According to r²SCAN, AgAlSe2 [R-3m] has a mean Bader basin volume (Ag) of 27.7 Å³, a mean Bader basin volume (Al) of 5.4 Å³ and a mean Bader basin volume (Se) of 29.8 Å³.
According to r2SCAN+rVV10, Rb2BaPa2S7 [I4/mmm] has a mean Bader basin volume (Rb) of 30.3 Å³, a mean Bader basin volume (Ba) of 28.5 Å³, a mean Bader basin volume (Pa) of 18.4 Å³ and a mean Bader basin volume (S) of 33.7 Å³.
At the r²SCAN level, ScW<sub>6</sub>Mo<sub>5</sub> [Immm] shows a mean Bader basin volume (Sc) of 9.5 Å³, a mean Bader basin volume (W) of 17.5 Å³ and a mean Bader basin volume (Mo) of 15.4 Å³.
According to r²SCAN, La<sub>3</sub>Rh<sub>4</sub>Al<sub>7</sub> [C2/m] has a mean Bader basin volume (La) of 21.0 Å³, a mean Bader basin volume (Rh) of 29.7 Å³ and a mean Bader basin volume (Al) of 12.3 Å³.
At the r²SCAN level, ZrRh<sub>4</sub>Zn<sub>2</sub>Si [P4/mmm] shows a mean Bader basin volume (Zr) of 12.1 Å³, a mean Bader basin volume (Rh) of 16.8 Å³, a mean Bader basin volume (Zn) of 11.0 Å³ and a mean Bader basin volume (Si) of 10.9 Å³.
According to r2SCAN+rVV10, C10H16CuIN4Se2 [C2/c] has a mean Bader basin volume (N) of 10.8 Å³, a mean Bader basin volume (H) of 6.5 Å³, a mean Bader basin volume (Cu) of 18.8 Å³, a mean Bader basin volume (C) of 9.5 Å³, a mean Bader basin volume (Se) of 33.3 Å³ and a mean Bader basin volume (I) of 53.7 Å³.
At the r²SCAN level, Ti6RhGe2 [P-62m] shows a mean Bader basin volume (Ti) of 12.3 Å³, a mean Bader basin volume (Rh) of 24.8 Å³ and a mean Bader basin volume (Ge) of 23.9 Å³.
According to r²SCAN, Sc<sub>6</sub>Ir<sub>5</sub>Zn [Immm] has a mean Bader basin volume (Sc) of 9.8 Å³, a mean Bader basin volume (Ir) of 25.0 Å³ and a mean Bader basin volume (Zn) of 17.6 Å³.